Q: What does GAM give for a bismuth-for-copper substitution (Bi_{Cu}) (4-fold site) in alpha-copper(II) orthovanadate (1/6 substitution) (remark: doubtful: it includes the strain energy of another functional's geometry)?
A: The energy of substitution is -2.24 eV.

Q: What does DFT (PBEsol) give for a cadmium-for-zinc substitution (CdZn) in Se4 Sn1 Tl2 Zn1 (space group I4̄2m) (1/4 substitution)?
A: The energy of substitution is 0.12 eV.

Task: estimate the SevenNet-0 (machine-learned potential) result for a gallium-for-aluminum substitution (GaAl) in gamma titanium monoaluminide (1/16 substitution).
Answer: energy of substitution -0.14 eV

Q: What does MACE-MPA-0 (machine-learned potential) give for a copper-for-platinum substitution (Cu_{Pt}) in Pt1 Rh1 V1 W1 (space group Pmmm) (1/8 substitution)?
A: The energy of substitution is 1.54 eV.

Q: What does hybrid DFT (HSE06) give for Se substituting for P in Zn2PN3 (space group Cmc21) (1 in 6)?
A: The energy of substitution is 6.38 eV.

Q: What does DFT (r2SCAN) give for a chlorine-for-oxygen substitution (ClO) (site 2 of 3) in Ge2 In1 K1 O6 (space group C2/c) (1/24 substitution)?
A: The energy of substitution is 3.29 eV.

Q: What does DFT (PBEsol) give for W substituting for Ca in CaF2 (space group Pnma) (1 in 8)?
A: The energy of substitution is 10.58 eV.

Task: estimate the r2SCAN+SOC result for an antimony-for-selenium substitution (SbSe) (site 6 of 7) in Pt2 S1 Se7 Ti2 (space group P3m1) (1/21 substitution) (remark: doubtful: it includes the strain energy of another functional's geometry).
Answer: energy of substitution 1.93 eV

Q: What does hybrid DFT (HSE06) give for Cs substituting for Ba (site 2 of 2) in Ba2Bi2O7 (space group Imma) (1 in 8)?
A: The energy of substitution is 6.11 eV.

Q: What does hybrid DFT (HSE06) give for a sulfur-for-oxygen substitution (SO) in ScOF (scandium oxide fluoride) (space group Pnma) (1/16 substitution)?
A: The energy of substitution is 4.70 eV.

Q: What does DFT (r2SCAN) give for Li substituting for Si in zinc-blende SiGe (space group F-43m) (1 in 27) (remark: doubtful)?
A: The energy of substitution is 1.77 eV.

Task: estimate the DFT (r2SCAN) result for a phosphorus-for-selenium substitution (PSe) (site 2 of 3) in Ba2 S1 Se3 (space group P1) (1/18 substitution).
Answer: energy of substitution 1.29 eV

Q: What does MACE-MPA-0 (machine-learned potential) give for an antimony-for-tellurium substitution (SbTe) (site 2 of 7) in S1 Te7 W4 (space group Cm) (1/14 substitution) (remark: doubtful: it includes the strain energy of another functional's geometry)?
A: The energy of substitution is 0.93 eV.

Q: What does rVV10 give for P substituting for Te (site 3 of 3) in ZrTe3 (space group P21/m) (1 in 24)?
A: The energy of substitution is 1.40 eV.

Q: What does MS0 give for a zirconium-for-platinum substitution (Zr_{Pt}) (site 2 of 2) in TiAl3-type VPt₃ (1/27 substitution) (remark: doubtful: it includes the strain energy of another functional's geometry)?
A: The energy of substitution is -1.16 eV.

Q: What does PET-OMat-S (machine-learned potential) give for a sodium-for-copper substitution (NaCu) in delafossite copper indium oxide (space group R3̄m) (1/13 substitution)?
A: The energy of substitution is -1.40 eV.